Calculated properties

[HSE06+D3(BJ)] vanadium diselenide (Cmce, #64), free-standing 2D crystal, 4 layers: VBM depth below vacuum = 5.90 eV
[HLE16] FrKCl2 (R-3m, #166), (11-20) facet, 11.7 Å film: VBM depth below vacuum = 6.71 eV
[HISS] magnesium cyanamide (Pnma, #62), (010) facet, 4.9 Å film: VBM depth below vacuum = 6.32 eV
[DFT-PBEsol] ordered RbCl0.8I0.2 (C2/m, #12), (100) facet, 6.8 Å film: VBM depth below vacuum = 4.98 eV
[DFT-PBEsol] BiAsS3 (Pnma), (010) surface, 3.8 Å film: VBM depth below vacuum = 5.53 eV
[DFT-HSE06] ZnO (I4/m), (110) surface, 11.6 Å film: VBM depth below vacuum = 6.75 eV; vs expt.: ZnO (P63mc): ionisation energy = 7.82 eV (photoemission threshold)
[TASK] beryllium oxide (P6_3/m, #176), (0001) facet, 4.1 Å film: VBM depth below vacuum = 7.45 eV
[DFT-HSE06] MnAs2F12 (P-1, #2), free-standing 2D crystal, 2 layers: VBM depth below vacuum = 10.11 eV
[HISS] NaIrS2 (P-3m1), (11-20) surface, 7.3 Å film: VBM depth below vacuum = 5.38 eV
[DFT-r2SCAN] matlockite-type BaFI (P4/nmm, #129), (100) facet, 11.5 Å film: VBM depth below vacuum = 5.36 eV
[TASK] LiYPo2 (R-3m, #166), (11-20) facet, 13.1 Å film: VBM depth below vacuum = 4.78 eV
[DFT-PBEsol] CsAlSe2 (C2/c, #15), (001) facet, 16.6 Å film: VBM depth below vacuum = 5.18 eV
[DFT-PBEsol] MgSnCoF6 (P312), (11-20) surface, 5.3 Å film: VBM depth below vacuum = 5.29 eV
[DFT-PBEsol] Ga4N2PAs (Cm, #8), (010) facet, 8.8 Å film: VBM depth below vacuum = 4.87 eV
[rev-vdW-DF2] PbAt2 (R-3m, #166), free-standing 2D crystal, 3 layers: VBM depth below vacuum = 5.87 eV
[PBEsol+D3(BJ)] silver gallium oxide (Pna2_1, #33), (010) facet, 14.2 Å film: VBM depth below vacuum = 5.92 eV